DFT results

DFT-r2SCAN run on rhombohedral LaAlO3 [R-3c], Sr on La's site next to Sr on La's site, charge 0, atom: Sr with 12 O at 2.58 to 2.90 Å and 2 Al at 3.23 to 3.24 Å, part of the defect finished: ground-state q_Bader(Sr) = 1.61 e
DFT-r2SCAN run on antiferrodistortive strontium titanium oxide, complex of an O vacancy and La on the Sr site, charge +3, on the O site with 2 Ti at 1.96 Å and 4 Sr at 2.67 to 2.85 Å, atom: Sr with 12 O at 2.62 to 3.07 Å, 4.8 Å from the defect finished: ground-state q_Bader(Sr) = 1.64 e, change in Sr Bader charge relative to the perfect crystal = 0.01 e